Calculated properties

| Compound | Space group | Theory | Result |
|---|---|---|---|
| La3Ir5Al6 | No. 59 | r²SCAN | calculated SOC-corrected band gap 0.00 eV |
| NaMgAs | No. 129 | HSE | calculated band gap 1.78 eV |